First-principles data

r2SCAN+rVV10 gives Ba2AgNpSe5 in Cmc21 an electrons per atom (filled shells, Ag 4d) of 9.7, a band centre from the valence band top (filled shells, Ag 4d) of -3.75 eV, an electrons per atom (filled shells, Ba 5p) of 6.0, a band centre from the valence band top (filled shells, Ba 5p) of -12.52 eV, an electrons per atom (filled shells, Np 6d) of 2.5 and an electrons per atom (filled shells, Np 5f) of 4.0.
DFT (r2SCAN) gives Ca2La3Ni2 in C2/m an electrons per atom (filled shells, La 5d) of 2.5, a band centre from the Fermi level (filled shells, La 5d) of -1.49 eV, an electrons per atom (filled shells, La 4f) of 0.1, a band centre from the Fermi level (filled shells, La 4f) of -1.47 eV, an electrons per atom (filled shells, Ni 3d) of 8.9 and a band centre from the Fermi level (filled shells, Ni 3d) of -1.96 eV.
DFT (r2SCAN) gives Ba8Pd5Ag in I-4 an electrons per atom (filled shells, Ba 5p) of 6.0, a band centre from the Fermi level (filled shells, Ba 5p) of -14.16 eV, an electrons per atom (filled shells, Pd 4d) of 9.7, a band centre from the Fermi level (filled shells, Pd 4d) of -2.67 eV, an electrons per atom (filled shells, Ag 4d) of 9.9 and a band centre from the Fermi level (filled shells, Ag 4d) of -5.11 eV.
r2SCAN+rVV10 gives Ge(NH2)2F2 in C2/m an electrons per atom (filled shells, Ge 4s) of 0.7, a band centre from the valence band top (filled shells, Ge 4s) of -8.25 eV, an electrons per atom (filled shells, Ge 4p) of 1.1, a band centre from the valence band top (filled shells, Ge 4p) of -4.71 eV, an electrons per atom (filled shells, N 2p) of 4.3 and a band centre from the valence band top (filled shells, N 2p) of -4.33 eV.
DFT (r2SCAN) predicts that ScPt2Zn in I4/mmm has an electrons per atom (filled shells, Sc 3d) of 2.0, a band centre from the Fermi level (filled shells, Sc 3d) of -3.14 eV, an electrons per atom (filled shells, Pt 5d) of 9.1, a band centre from the Fermi level (filled shells, Pt 5d) of -3.75 eV, an electrons per atom (filled shells, Zn 3d) of 10 and a band centre from the Fermi level (filled shells, Zn 3d) of -7.60 eV.
DFT (r2SCAN) predicts that Ti6ZnAl2 in C2/m has an electrons per atom (filled shells, Ti 3d) of 3.0, a band centre from the Fermi level (filled shells, Ti 3d) of -1.32 eV, an electrons per atom (filled shells, Zn 3d) of 9.9, a band centre from the Fermi level (filled shells, Zn 3d) of -7.34 eV, an electrons per atom (filled shells, Al 3p) of 2.6 and a band centre from the Fermi level (filled shells, Al 3p) of -2.63 eV.
DFT (r2SCAN) gives Ba2MgZn3In4 in P-4m2 an electrons per atom (filled shells, Ba 5p) of 6.0, a band centre from the Fermi level (filled shells, Ba 5p) of -13.61 eV, an electrons per atom (filled shells, Zn 3d) of 10, a band centre from the Fermi level (filled shells, Zn 3d) of -7.26 eV, an electrons per atom (filled shells, In 5s) of 1.5 and a band centre from the Fermi level (filled shells, In 5s) of -5.30 eV.
r2SCAN+rVV10 predicts that Y6IrCl10 in P-1 has an electrons per atom (filled shells, Y 4d) of 1.7, a band centre from the Fermi level (filled shells, Y 4d) of -3.59 eV, an electrons per atom (filled shells, Ir 5d) of 7.8, a band centre from the Fermi level (filled shells, Ir 5d) of -3.27 eV, an electrons per atom (filled shells, Cl 3p) of 5.4 and a band centre from the Fermi level (filled shells, Cl 3p) of -6.08 eV.
DFT (r2SCAN) gives Bi2CdHfO6 in R3 an electrons per atom (filled shells, Bi 6s) of 1.8, a band centre from the valence band top (filled shells, Bi 6s) of -8.11 eV, an electrons per atom (filled shells, Bi 6p) of 1.3, a band centre from the valence band top (filled shells, Bi 6p) of -3.49 eV, an electrons per atom (filled shells, Cd 4d) of 9.9 and a band centre from the valence band top (filled shells, Cd 4d) of -6.58 eV.
r2SCAN+rVV10 gives KNaTl2Cl8 in I-4 an electrons per atom (filled shells, K 3p) of 6.0, a band centre from the valence band top (filled shells, K 3p) of -10.77 eV, an electrons per atom (filled shells, Tl 6s) of 1.0, a band centre from the valence band top (filled shells, Tl 6s) of -5.68 eV, an electrons per atom (filled shells, Tl 6p) of 1.3 and an electrons per atom (filled shells, Cl 3p) of 5.5.
r2SCAN+rVV10 predicts that Rb2TlAgBr4 in Cmcm has an electrons per atom (filled shells, Rb 4p) of 6.0, a band centre from the valence band top (filled shells, Rb 4p) of -9.21 eV, an electrons per atom (filled shells, Tl 6s) of 2.0, a band centre from the valence band top (filled shells, Tl 6s) of -3.56 eV, an electrons per atom (filled shells, Tl 6p) of 0.8 and an electrons per atom (filled shells, Ag 4d) of 9.9.
DFT (r2SCAN) predicts that HfGaSi in Cmcm has an electrons per atom (filled shells, Hf 5d) of 3.3, a band centre from the Fermi level (filled shells, Hf 5d) of -2.65 eV, an electrons per atom (filled shells, Ga 4s) of 1.0, a band centre from the Fermi level (filled shells, Ga 4s) of -6.30 eV, an electrons per atom (filled shells, Ga 4p) of 2.1 and a band centre from the Fermi level (filled shells, Ga 4p) of -3.31 eV.
DFT (r2SCAN) predicts that Ti2Nb5Ru in Pbam has an electrons per atom (filled shells, Ti 3d) of 2.8, a band centre from the Fermi level (filled shells, Ti 3d) of -1.52 eV, an electrons per atom (filled shells, Nb 4d) of 4.3, a band centre from the Fermi level (filled shells, Nb 4d) of -1.81 eV, an electrons per atom (filled shells, Ru 4d) of 7.3 and a band centre from the Fermi level (filled shells, Ru 4d) of -2.68 eV.
DFT (r2SCAN) gives C14 Laves phase UNi2 an electrons per atom (filled shells, U 6d) of 3.2, a band centre from the Fermi level (filled shells, U 6d) of -3.09 eV, an electrons per atom (filled shells, U 5f) of 2.9, a band centre from the Fermi level (filled shells, U 5f) of -1.15 eV, an electrons per atom (filled shells, Ni 3d) of 8.7 and a band centre from the Fermi level (filled shells, Ni 3d) of -2.40 eV.
DFT (r2SCAN) predicts that RbInP2O7 in P21/c has an electrons per atom (filled shells, Rb 4p) of 6.0, a band centre from the valence band top (filled shells, Rb 4p) of -8.22 eV, an electrons per atom (filled shells, In 5s) of 0.5, a band centre from the valence band top (filled shells, In 5s) of -6.50 eV, an electrons per atom (filled shells, In 5p) of 0.8 and a band centre from the valence band top (filled shells, In 5p) of -4.78 eV.
DFT (r2SCAN) gives ScV6Ge6 in P6/mmm an electrons per atom (filled shells, Sc 3d) of 2.0, a band centre from the Fermi level (filled shells, Sc 3d) of -1.85 eV, an electrons per atom (filled shells, V 3d) of 4.0, a band centre from the Fermi level (filled shells, V 3d) of -1.74 eV, an electrons per atom (filled shells, Ge 4s) of 1.4 and a band centre from the Fermi level (filled shells, Ge 4s) of -8.83 eV.
DFT (r2SCAN) gives Li2PaCl6 in P42/mnm an electrons per atom (filled shells, Pa 6d) of 2.1, an electrons per atom (filled shells, Pa 5f) of 1.8, a band centre from the valence band top (filled shells, Pa 5f) of -1.54 eV, an electrons per atom (filled shells, Cl 3p) of 5.4 and a band centre from the valence band top (filled shells, Cl 3p) of -4.02 eV.
DFT (r2SCAN) predicts that Sc2Ni3Si in R-3m has an electrons per atom (filled shells, Sc 3d) of 2.0, a band centre from the Fermi level (filled shells, Sc 3d) of -2.28 eV, an electrons per atom (filled shells, Ni 3d) of 8.8, a band centre from the Fermi level (filled shells, Ni 3d) of -2.32 eV, an electrons per atom (filled shells, Si 3p) of 3.3 and a band centre from the Fermi level (filled shells, Si 3p) of -4.06 eV.
r2SCAN+U predicts that Na2MnSiO4(CO3) in P21/m has an electrons per atom (filled shells, Mn 3d) of 4.8, a band centre from the valence band top (filled shells, Mn 3d) of -3.88 eV, an electrons per atom (filled shells, Si 3p) of 0.9, a band centre from the valence band top (filled shells, Si 3p) of -4.00 eV, an electrons per atom (filled shells, C 2p) of 1.4 and a band centre from the valence band top (filled shells, C 2p) of -6.14 eV.
r2SCAN+U predicts that CsFeP2O7 in P21/c has an electrons per atom (filled shells, Cs 5p) of 6.0, a band centre from the valence band top (filled shells, Cs 5p) of -5.72 eV, an electrons per atom (filled shells, Fe 3d) of 5.6, a band centre from the valence band top (filled shells, Fe 3d) of -5.77 eV, an electrons per atom (filled shells, P 3p) of 1.1 and a band centre from the valence band top (filled shells, P 3p) of -5.23 eV.
r2SCAN+rVV10 gives SrSmCuTe3 in Cmcm an electrons per atom (filled shells, Sm 5d) of 2.0, an electrons per atom (filled shells, Cu 3d) of 9.8, a band centre from the valence band top (filled shells, Cu 3d) of -2.20 eV, an electrons per atom (filled shells, Te 5s) of 1.8, a band centre from the valence band top (filled shells, Te 5s) of -11.01 eV and an electrons per atom (filled shells, Te 5p) of 4.9.
DFT (r2SCAN) gives Na2AgAsO4 in Pmn21 an electrons per atom (filled shells, O 2p) of 5.1 and a band centre from the valence band top (filled shells, O 2p) of -2.73 eV.
DFT (r2SCAN) gives MgB12C2 in Imma an electrons per atom (filled shells, B 2p) of 2.4, an electrons per atom (filled shells, C 2p) of 3.3 and a band centre from the valence band top (filled shells, C 2p) of -3.89 eV.
DFT (r2SCAN) predicts that CaY4Cu5 in P4/mmm has an electrons per atom (filled shells, Y 4d) of 2.3, a band centre from the Fermi level (filled shells, Y 4d) of -1.97 eV, an electrons per atom (filled shells, Cu 3d) of 9.7 and a band centre from the Fermi level (filled shells, Cu 3d) of -3.10 eV.
DFT (r2SCAN) gives La4MgCo in C2/c an electrons per atom (filled shells, La 5d) of 2.5, a band centre from the Fermi level (filled shells, La 5d) of -1.26 eV, an electrons per atom (filled shells, La 4f) of 0.1, a band centre from the Fermi level (filled shells, La 4f) of -1.08 eV, an electrons per atom (filled shells, Co 3d) of 7.8 and a band centre from the Fermi level (filled shells, Co 3d) of -1.89 eV.
DFT (r2SCAN) gives GdRu2P2 in I4/mmm an electrons per atom (filled shells, P 3p) of 3.3 and a band centre from the Fermi level (filled shells, P 3p) of -5.48 eV.
DFT (r2SCAN) gives CeIr3 in R-3m an electrons per atom (filled shells, Ce 5d) of 2.4, a band centre from the Fermi level (filled shells, Ce 5d) of -3.04 eV, an electrons per atom (filled shells, Ce 4f) of 1.1, a band centre from the Fermi level (filled shells, Ce 4f) of -0.98 eV, an electrons per atom (filled shells, Ir 5d) of 7.8 and a band centre from the Fermi level (filled shells, Ir 5d) of -3.15 eV.
r2SCAN+rVV10 predicts that Ba2PdAsH in P21/m has an electrons per atom (filled shells, Ba 5p) of 6.0, a band centre from the valence band top (filled shells, Ba 5p) of -13.93 eV, an electrons per atom (filled shells, Pd 4d) of 9.6, a band centre from the valence band top (filled shells, Pd 4d) of -2.89 eV, an electrons per atom (filled shells, As 4s) of 1.8 and a band centre from the valence band top (filled shells, As 4s) of -10.12 eV.
DFT (r2SCAN) gives Ti8WSn2 in Immm an electrons per atom (filled shells, Sn 5p) of 3.4 and a band centre from the Fermi level (filled shells, Sn 5p) of -3.07 eV.
DFT (r2SCAN) predicts that LaNdCu2O2Te2 in P4mm has an electrons per atom (filled shells, Te 5p) of 4.8 and a band centre from the valence band top (filled shells, Te 5p) of -3.37 eV.
r2SCAN+rVV10 predicts that La2ZnS4 in Pnma has an electrons per atom (filled shells, La 5d) of 1.7, an electrons per atom (filled shells, La 4f) of 0.2, a band centre from the valence band top (filled shells, La 4f) of -0.80 eV, an electrons per atom (filled shells, Zn 3d) of 10, a band centre from the valence band top (filled shells, Zn 3d) of -5.58 eV and an electrons per atom (filled shells, S 3p) of 4.9.
DFT (r2SCAN) gives Zr2Zn2InAl in P-6m2 an electrons per atom (filled shells, Zr 4d) of 3.4, a band centre from the Fermi level (filled shells, Zr 4d) of -1.93 eV, an electrons per atom (filled shells, Zn 3d) of 9.9, a band centre from the Fermi level (filled shells, Zn 3d) of -7.62 eV, an electrons per atom (filled shells, In 5s) of 1.2 and a band centre from the Fermi level (filled shells, In 5s) of -6.64 eV.